BaAl2TiO6 in I-42m, no. 121; MACE-MPA-0 (machine-learned potential); ΔEf -2.81 eV per atom